DFT results

With PET-OMat-S (machine-learned potential), we obtain for Sr2HfO4 (strontium hafnium oxide) (Pbam) an atomic volume of 15 Å³/atom.